## InGa₂Al₂As₅(010) slab (Cm, #8), 4.1-Å-thick slab
DFT (PBE) results
surface energy: 0.47 J/m2

## HfZrCN (P4/mmm, #123)
SevenNet-0 (machine-learned potential) results
shear modulus (Hill average): 128.0 GPa
Young's modulus (Hill average): 328.2 GPa
elastic constant C11: 409.9 GPa
elastic constant C12: 206.6 GPa
elastic constant C13: 131.4 GPa
elastic constant C33: 506.1 GPa

## AgCu₄Al₅ (Cm, #8), neutral Al on the Cu site (next to 7 Al and 4 Cu), calculated in a cell of 30 atoms
DFT (PBEsol) results
mean outward shift of the defect site's first shell of neighbours: 0.058 Å
largest shift of a host atom: 0.191 Å

## InGaAlP₃ (P3m1, #156), neutral Ga on the P site (next to 1 Al and 3 Ga), vs. pure elements, 24 atoms/cell
r2SCAN+rVV10 results
remark: doubtful: it includes the strain energy of another functional's geometry
formation energy: 2.55 eV

## Mg₄AlNbO₈ (I4̄, #82), neutral H at an interstitial site, vs. pure elements, 28 atoms/cell
DFT (PBEsol) results
remark: doubtful: it includes the strain energy of another functional's geometry
formation energy: 1.37 eV

## TaTiSi₂ (R3̄m, #166)
DFT (PBE) results
density of states within about 0.4 eV of the Fermi level: 0.548 states/eV per atom

## fcc La (Fm3̄m, #225), neutral O at an interstitial site, calculated in a cell of 36 atoms
WC results
density of states within about 0.4 eV of the Fermi level: 1.593 states/eV per atom

## ZrTe₂ (P3̄m1, #164), two-dimensional structure, 3 ML
DFT (PBE) results
computed band gap: 0.00 eV

## ordered ZnS₀.₅Te₀.₅ (P3m1, #156)
DFT (PBEsol) results
volume: 23.5 Å³/atom

## TlAlF4 (I4/mcm), neutral Al vacancy, 24-atom cell
DFT (PBEsol) results
remark: doubtful: the moment doesn't fit the electron count, so bands are partly filled on this k-mesh
computed widest gap near the Fermi level: 4.220 eV
computed gap between filled and empty levels: 0.000 eV

## Ba₂ZrTiO₆ (Fm3̄m, #225)
DFT (PBE) results
volume: 14.2 Å³/atom

## BaSrZrTiO₆ (F4̄3m, #216)
PBE+U results
mean electron effective mass: 0.67 m_e

## Li₂MgAg₄Zn (R3̄m, #166), neutral Mg on the Li site, vs. pure elements, 32 atoms/cell
r2SCAN meta-GGA results
remark: doubtful: it includes the strain energy of another functional's geometry
formation energy: -0.01 eV

## HfC, (001)-oriented film, t ≈ 9 Å, outermost Hf atoms replaced with Ta
DFT (PBEsol) results
remark: doubtful
work function: 3.93 eV

## Bi₂Sc₃InSb₂Te₁₂, two-dimensional structure
DFT (PBE) results
remark: doubtful
electron affinity: 5.14 eV

## half-Heusler LuAuSn(110) slab, 11.6-Å-thick slab
r2SCAN+D3(BJ) results
remark: doubtful: it includes the strain energy of another functional's geometry
surface energy: 1.61 J/m2

## rock salt ZrN(110) slab, 4.8-Å-thick slab
DFT (PBE) results
density of states within about 0.2 eV of the Fermi level: 0.588 states/eV per atom

## ScInGa₂N₄ (Pm, #6)
DFT (PBE) results
formation energy: -0.55 eV/atom

## ZrO₂, (001)-oriented film, thickness: approx. 8 Å
PBE+SOC results
electron affinity: 2.96 eV

## YSc(112̄0) slab (P6̄m2, #187), 3.4-Å-thick slab
DFT (PBE) results
remark: doubtful: it includes the strain energy of another functional's geometry
surface energy: 1.26 J/m2

## rock-salt HfN (Fm-3m), (001) surface, 9.0 Å film
DFT (PBE) results
density of states within about 0.2 eV of the Fermi level: 0.430 states/eV per atom

## CoCu₂(001) slab (I4/mmm, #139), 11.2-Å-thick slab
DFT (PBE) results
surface energy: 1.50 J/m2

## Al₇P₃As₄ (C2, #5), Ge on the Al site (site 2 of 4), 1 out of 14
PET-OMat-S (machine-learned potential) results
substitution energy: 1.46 eV

## ordered In₀.₇₅Ga₀.₂₅Se (Cm, #8), two-dimensional structure, 1-layer
PBE+D3(BJ) results
computed band gap: 1.64 eV

## LaYAl₂O₆ (R32, #155)
DFT (PBE) results
volume: 10.8 Å³/atom

## Mn₂V₂O₇ (C2/m, #12), neutral vacancy on the Mn sublattice, calculated in a cell of 33 atoms
DFT (PBEsol) results
mean outward shift of the defect site's first shell of neighbours: 0.358 Å
largest shift of a host atom: 0.644 Å

## Rb₂S₃(100) slab (Cmc2₁, #36), 14.7-Å-thick slab
DFT (PBEsol) results
mean distance to the nearest neighbour: 2.548 Å
distance between the film's outermost nuclei: 14.19 Å
shortest distance between two atoms: 2.064 Å

## La₂Si₃O₉ (P6₃/m, #176), Ga on the Si site, 1 out of 6
DFT-LDA results
remark: doubtful
net spin moment of the cell: 0.389 μB
largest spin moment on one atom: 0.064 μB

## wurtzite MgO (P63mc)
r2SCAN meta-GGA results
lattice constant a: 3.285 Å
lattice constant c: 5.022 Å

## BiScSe2Te (R3m), sheet, 2 layers
PBE+D3(BJ) results
remark: doubtful: the gap is so narrow that the bands may be crossed or inverted
computed smallest direct gap: 0.031 eV

## ordered Ga₀.₅Al₀.₅As (P3m1, #156), neutral Al on the As site (site 5 of 6), calculated in a cell of 36 atoms
DFT (PBEsol) results
remark: doubtful
net spin moment of the cell: 0.122 μB
largest spin moment on one atom: 0.010 μB

## VSnS₂Se₂ (Pm, #6)
PBE+D3(BJ) results
density of states within about 0.2 eV of the Fermi level: 0.468 states/eV per atom
spin polarisation near the Fermi level: 48.86 %
largest spin moment on one atom: 0.838 μB